compound  system  functional  remark  result
CHCHCCHC adsorbed on the Al-terminated NiAl(100) surface  -  rev-vdW-DF2  -  Bader net charge Q_ads -3.58 e; work function shift on adsorption at 1 adsorbate per 1.0 nm² -0.17 eV; highest harmonic vibrational frequency of the adsorbate 2986 cm^-1
SiH2CH3 adsorbed on Si-terminated C54-TiSi2(111) precovered with 3.7 N(CH3)2 per nm²  1.36 nm² cell  rev-vdW-DF2  -  Bader net charge Q_ads -0.25 e; Δφ on adsorption 0.04 eV; highest harmonic vibrational frequency of the adsorbate 3040 cm^-1
CH2CH2OH adsorbed on Ru(0001) precovered with 3.1 Me-amd per nm²  1.59 nm² cell, Me-amd: N,N'-dimethylacetamidinate  rev-vdW-DF2  -  Bader net charge Q_ads -0.41 e; Δφ on adsorption 0.19 eV; highest harmonic vibrational frequency of the adsorbate 3144 cm^-1
AlH(CH3)2 adsorbed on Al-terminated γ-TiAl(110) precovered with 8.8 Cl per nm²  supercell area of 1.37 nm²  rev-vdW-DF2  the surface itself rearranges; the layer rearranges into a lower form than its reference; it may split as it lands; the layer has a lower arrangement that the search missed; the search may have missed a lower arrangement of the layer; may include a further rebuilding of the surface; the layer is metastable  Bader net charge Q_ads 0.06 e; Δφ on adsorption -0.35 eV; highest harmonic vibrational frequency of the adsorbate 3029 cm^-1
AlI3 adsorbed on Al-terminated Al3Ti(110) precovered with 10.0 Cl per nm²  1.4 nm² cell  rev-vdW-DF2  the surface itself rearranges; the layer has a lower arrangement that the search missed; may include a further rebuilding of the surface  Bader net charge Q_ads 0.08 e; Δφ on adsorption 0.73 eV; highest harmonic vibrational frequency of the adsorbate 371 cm^-1
Mo(cyclo[CCHCHCHCH]) adsorbed on Mo/Si-terminated tetragonal MoSi2(110)  -  rev-vdW-DF2  -  Bader net charge Q_ads -0.28 e; work function shift on adsorption at 1 adsorbate per 1.25 nm² -0.29 eV; highest harmonic vibrational frequency of the adsorbate 3132 cm^-1
WO2Cl2 adsorbate on a tetragonal WSi2(112) slab with Si termination and a pre-existing W adlayer of 18.5 atoms nm⁻²  supercell area of 1.24 nm²  rev-vdW-DF2  the surface itself rearranges; an adsorbed state may be short-lived; it may split as it lands; the layer is metastable  Bader net charge Q_ads -1.75 e; Δφ on adsorption 0.27 eV; highest harmonic vibrational frequency of the adsorbate 623 cm^-1
GaMe3 adsorbed on α-cristobalite SiO2(101) with 4.9 OCH3 per nm²  0.61 intact molecules per nm²  r2SCAN+rVV10  at best metastable, as a reacted form is lower in r2SCAN+rVV10  sum of the net atomic Bader charges over the adsorbate -0.02 e; change in vacuum level on adsorption 0.46 eV
Sn(NMe2)4 adsorbed on Ge(100)-(2×1), with one H on each dimer atom  0.78 intact molecules per nm²  r2SCAN+rVV10  at best metastable, as a reacted form is lower in r2SCAN+rVV10  sum of the net atomic Bader charges over the adsorbate 0.00 e; change in vacuum level on adsorption -0.22 eV
AlCl3 on Al-terminated Al3Ta(110) with 17.2 preadsorbed Al atoms per nm²  supercell area of 1.4 nm²  rev-vdW-DF2  -  Bader net charge Q_ads -1.06 e; Δφ on adsorption 0.47 eV; highest harmonic vibrational frequency of the adsorbate 471 cm^-1
Cu(111)-adsorbed Si(CH3)2(OC(CH3)(CHC(CH3)(O)))  -  rev-vdW-DF2  -  Bader net charge Q_ads -0.07 e; work function shift on adsorption at 1 adsorbate per 1.41 nm² -0.94 eV; highest harmonic vibrational frequency of the adsorbate 3063 cm^-1
OH adsorbed on bare diamond(100), with symmetric dimers (2×1)  coverage 0.99 per nm², intact  r2SCAN+rVV10  -  sum of the net atomic Bader charges over the adsorbate -0.55 e; change in vacuum level on adsorption -0.14 eV; absolute value of the Hirshfeld magnetic moment on the adsorbate 0.03 Bohr magnetons
SiH2I adsorbed on silicon-terminated PtSi(011) (lattice axes b < a < c) with a precoverage of 15.8 Si per nm²  supercell area of 1.58 nm²  rev-vdW-DF2  the surface itself rearranges; the layer rearranges into a lower form than its reference; the search may have missed a lower arrangement of the layer  Bader net charge Q_ads -0.01 e; Δφ on adsorption 0.14 eV; highest harmonic vibrational frequency of the adsorbate 2159 cm^-1
SiH2Cl2 on Si-terminated Mo3Si(110) with 8.9 preadsorbed Si atoms per nm²  supercell area of 1.35 nm²  rev-vdW-DF2  -  Bader net charge Q_ads -0.04 e; Δφ on adsorption -0.05 eV; highest harmonic vibrational frequency of the adsorbate 2211 cm^-1
Ru(CH3C(O)CHC(CH2)O)(acac) adsorbed on Al/Ru-terminated RuAl(110)  acac: acetylacetonate  rev-vdW-DF2  -  Bader net charge Q_ads -1.96 e; work function shift on adsorption at 1 adsorbate per 1.77 nm² -0.81 eV; highest harmonic vibrational frequency of the adsorbate 3060 cm^-1
SiH3SiH2SiH2/TaSi2(10-12) (Si termination, CH3 precoverage 7.9 nm⁻²)  supercell area of 1.53 nm²  rev-vdW-DF2  the surface itself rearranges; the layer rearranges into a higher form than its reference, and a lower one may exist; the layer has a lower arrangement that the search missed  Bader net charge Q_ads -0.33 e; Δφ on adsorption -0.03 eV; highest harmonic vibrational frequency of the adsorbate 2156 cm^-1
NH2 adsorbed on O-precovered Ir(111) with 9.7 O atoms per nm²  supercell area of 1.03 nm²  rev-vdW-DF2  the layer rearranges into a higher form than its reference, and a lower one may exist; the search may have missed a lower arrangement of the layer  Bader net charge Q_ads -0.14 e; Δφ on adsorption -0.55 eV; highest harmonic vibrational frequency of the adsorbate 3430 cm^-1
Cl2 on unpassivated AlN(10-10)  1.08 intact molecules per nm²  r2SCAN+rVV10  at best metastable, as a reacted form is lower in r2SCAN+rVV10  sum of the net atomic Bader charges over the adsorbate -0.51 e; change in vacuum level on adsorption 1.00 eV
atomic Cl adsorbed on Ni/Si-terminated NiSi(111) precovered with 1.9 dmap per nm²  1.54 nm² cell, dmap: 1-dimethylamino-2-propoxide  rev-vdW-DF2  the layer has a lower arrangement that the search missed  Bader net charge Q_ads -0.76 e; Δφ on adsorption 0.13 eV; highest harmonic vibrational frequency of the adsorbate 285 cm^-1
HNMe2 adsorbed on β-Si3N4(0001) with 6.0 Si-H and 6.0 NH per nm²  0.67 intact molecules per nm²  r2SCAN+rVV10  -  sum of the net atomic Bader charges over the adsorbate 0.02 e; change in vacuum level on adsorption -0.27 eV
octafluorocyclobutane adsorbed on bare Ta(110)  0.81 intact molecules per nm²  r2SCAN+rVV10  -  sum of the net atomic Bader charges over the adsorbate -0.12 e; ΔΦ -0.22 eV
MoCl5 adsorbed on aminated monoclinic HfO2(001), with 3.8 bridging NH2 and 3.8 bridging OH per nm²  0.95 intact molecules per nm²  r2SCAN+rVV10  partly dissociated, with a bond stretched by over 18%; the surface is metastable, as it has a lower form  sum of the net atomic Bader charges over the adsorbate -0.40 e; change in vacuum level on adsorption 1.51 eV; absolute value of the Hirshfeld magnetic moment on the adsorbate 0.94 Bohr magnetons
hexafluorobutadiene adsorbed on Si0.5Ge0.5(100), with OH on each dimer's Si and H on its Ge, on alternate sides of the row  coverage 0.82 per nm², intact  r2SCAN+rVV10  one random arrangement of the alloy; at best metastable, as a reacted form is lower in r2SCAN+rVV10  sum of the net atomic Bader charges over the adsorbate -0.03 e; change in vacuum level on adsorption 0.03 eV
Rh(EtCp)(chd) adsorbed on Rh(211) precovered with 11.2 H per nm²  1.78 nm² cell, chd: 1,3-cyclohexadiene  rev-vdW-DF2  -  Bader net charge Q_ads -0.04 e; Δφ on adsorption -1.26 eV; highest harmonic vibrational frequency of the adsorbate 3126 cm^-1